Computed values

[r2SCAN+rVV10] CrNbSe5 (P21/m): mean atomic volume = 22 Å³/atom